Simulation summary

r²SCAN predicts that Co3Ni2Al5 (R-3m) has a volume of 11.6 Å³ per atom. r²SCAN+rVV10 gives the (1 1 1) face of PtSn2O6 (P4_2/mnm, tetragonal) (remark: may be polar) a surface energy of 2.00 J/m². r²SCAN gives Ti5CN3 (R3m) a shear modulus of 138 GPa and a Young's modulus of 344 GPa. HSE06 predicts that CrVO4-type indium(III) phosphate has a calculated band gap of 4.48 eV. As measured, it has a band gap of 4.5 eV (orthorhombic). r²SCAN+U gives Ba2NiPtO6 (P-3m1) a mean surface energy of the equilibrium shape of 0.76 J/m², a share of the equilibrium shape on its main form of face of 77 %, a flatness of the equilibrium shape of 1, an elongation of the equilibrium shape of 3.33, a sphericity of the equilibrium shape of 0.79 and a formation energy of a 5 nm particle of -1.734 eV per atom. r²SCAN predicts that the (110) surface of Ag15Ge2P15N32 (I-4) (remark: may be polar) has a surface energy of 1.49 J/m². r²SCAN gives BaAl4S7 (Pmn2_1, orthorhombic) an energy of formation of -1.53 eV per atom. r²SCAN predicts that W2NiP4 (R-3m, rhombohedral) has a density of 8.79 g/cm³, an energy above competing phases of 20 meV/atom, a cohesive energy of 5.33 eV/atom and a states at Fermi level of 0.25 per eV per atom. r²SCAN+U predicts that Sr3NiNb2O9 (strontium nickel niobate) (P-3c1, trigonal) has a volume of 12.7 Å³ per atom. r²SCAN predicts that LiLaNdSbO6 (P-1, triclinic) has a bulk modulus of 105 GPa. r²SCAN predicts that the (11-20) surface of CaInN (P63mc) has a surface energy of 0.94 J/m². r²SCAN gives alpha-Zr (P63/mmc) (no spin) a density of 6.44 g/cm³, a cohesive energy of 5.67 eV/atom and a states at Fermi level of 0.766 per eV per atom. Measurements on Zr (P63/mmc) find a density of 6.53 g/cm³ and a cohesive energy of 6.25 eV per atom (0 K). r²SCAN+rVV10 predicts that NaAgGeSeS2 (Cc, monoclinic) has a shear modulus of 14 GPa and a Young's modulus of 38 GPa. r²SCAN predicts that the (110) surface of Ba6Ca2HgSe3O18 (Immm) has a surface energy of 0.91 J/m². r²SCAN predicts that SrB2O4 (Pbcn) has a net moment of 0.00 μB per atom. r²SCAN predicts that CaAl2SiC3 (P6_3mc, hexagonal) has a density of 3.11 g/cm³, an energy above competing phases of 90 meV/atom and a cohesive energy of 5.50 eV/atom. r²SCAN+U gives Y2Co2O7 (Fd-3m, cubic) a shear modulus of 102 GPa and a Young's modulus of 262 GPa. r²SCAN+rVV10 predicts that Na5VWSe8 (C2, monoclinic) has a net moment of 0.00 μB per atom. r²SCAN+rVV10 predicts that Rb2VSe3 (C2/m, monoclinic) (gap: HSE06, wavelength: 589, thickness: 500) has a calculated Kane energy of the transition across the least direct gap of 0.00 eV. r²SCAN predicts that the (20-25) face of MgNi3Cu2 (R3m, rhombohedral) has a surface energy of 1.81 J/m². r²SCAN+rVV10 gives CsGdO2 (P6_3/mmc, hexagonal) a shear modulus of 43 GPa and a Young's modulus of 110 GPa. HSE06 gives CuGaCl4 (P-42c, tetragonal) a net moment of 0.00 μB per atom. r²SCAN+rVV10 gives Pt15Hg2Pb4Bi8Te2 (R-3m, rhombohedral) a volume of 22.2 Å³ per atom. r²SCAN+rVV10 gives SrCuSbS3 (Pmn2_1, orthorhombic) a bulk modulus of 38 GPa.